DFT results

With HSE06, we obtain for interstitial oxygen near the interface between amorphous Al2O3 and the underlying amorphous InGaZn4O7 (on the a-InGaZn4O7 side, 6.4 Å from interface 2, bonds to In: 3 at charge 0, 3 at charge -2) (remark: one site in one model; a metastable level; the glass itself may hold the carrier; includes a wider rearrangement of the stack; not converged with the cell's size; its depth differs with its charge; this method missed its lab check; includes rebonding) a charge transition level above the a-InGaZn4O7 VBM for -1 → -2, at the fixed geometry of the initial charge state of 3.24 eV, an energy gained by relaxing the defect in charge state -2 from the geometry of charge state -1 of 1.72 eV and a configuration coordinate displacement ΔQ for the -1/-2 transition of 9.2 amu^½ Å.